indium zinc oxide (amorphous, 2 In per 1 Zn), O atom (bonded to 3 In and 1 Zn; 3.05 Å from the defect) at an O vacancy holding one H (charge -1; as H on metal; the missing O was bonded to 4 In; nearest metals In at 2.0 Å, In at 2.2 Å, In at 2.3 Å, In at 2.6 Å and Zn at 3.5 Å) / LAK on r2SCAN geometries (remark: such values missed their lab check; a learned potential made the glass; it may ionize in a larger cell; metals trap two of the electrons, and in HSE06 such forms are almost never as stable as charge +1; the sign means little, as η is near 1) / ¹⁷O QCC (C_Q): 1.57 MHz